With DD-PBE0 on HSE06 geometries, we obtain for the Sn–Zn complex (SnSi–ZnSi) in silicon (Si) (charge -1, spin 1/2, about C3v symmetry, nucleus: Sn with 3 Si at 2.53 to 2.54 Å and 1 Zn at 2.66 Å, part of the defect and with the most spin) (remark: the isotropic part lacks core polarization) a Fermi contact term of the ¹¹⁹Sn hyperfine interaction of -1304 MHz and a ¹¹⁹Sn dipolar hyperfine coupling T (A∥ = a_iso + 2T) of -287 MHz.
With HSE, we obtain for Mg on Sn's site in rutile SnO2 (space group P42/mnm) (charge -1, spin 1/2, about Cs symmetry, nucleus: Sn with 6 O at 2.02 to 2.09 Å, 4.78 Å from the atom with the most spin, mean of 2 alike) (remark: the isotropic part lacks core polarization) a Fermi contact term of the ¹¹⁹Sn hyperfine interaction of 15.8 MHz and a ¹¹⁹Sn dipolar hyperfine coupling T (A∥ = a_iso + 2T) of -1.16 MHz.
Calculations on the Sn–vacancy complex (SnGa–VZn) in IGZO (InGaZnO4) (space group P2/m) (Ga and Zn ordered in rows, charge 0, spin 1/2, about C1 symmetry, nucleus: Sn with 5 O at 1.95 to 2.05 Å, part of the defect, 4.84 Å from the atom with the most spin) with HSE (remark: this charge is never the stable one; the isotropic part lacks core polarization) yield a Fermi contact term of the ¹¹⁹Sn hyperfine interaction of 5.09 MHz and a ¹¹⁹Sn dipolar hyperfine coupling T (A∥ = a_iso + 2T) of -0.29 MHz.
Calculations on Sn on Zn's site next to a vacancy of Zn in wurtzite ZnO (space group P63mc) (charge +1, spin 1/2, about C1 symmetry, nucleus: Sn with 5 O at 1.92 to 2.28 Å, part of the defect, 4.41 Å from the atom with the most spin) with HSE (remark: the isotropic part lacks core polarization) yield a Fermi contact term of the ¹¹⁹Sn hyperfine interaction of 4.50 MHz and a ¹¹⁹Sn dipolar hyperfine coupling T (A∥ = a_iso + 2T) of -0.31 MHz.
Calculations on Sn on Al's site in alpha-Al2O3 (space group R-3c) (charge 0, spin 1/2, about C3 symmetry, nucleus: Sn with 6 O at 2.07 to 2.21 Å, part of the defect and with the most spin) with r²SCAN on HSE06 geometries (remark: this charge is never the stable one; the isotropic part lacks core polarization) yield a Fermi contact term of the ¹¹⁹Sn hyperfine interaction of -26187 MHz and a ¹¹⁹Sn dipolar hyperfine coupling T (A∥ = a_iso + 2T) of -66.9 MHz.
With DD-PBE0 on HSE06 geometries, we obtain for the Sn–vacancy complex (SnSi–VO) in α-quartz silica (space group P3221) (charge -1, spin 1/2, about C1 symmetry, nucleus: Sn with 3 O at 2.02 to 2.04 Å, part of the defect and with the most spin) (remark: the isotropic part lacks core polarization) a Fermi contact term of the ¹¹⁹Sn hyperfine interaction of -8189 MHz and a ¹¹⁹Sn dipolar hyperfine coupling T (A∥ = a_iso + 2T) of -238 MHz.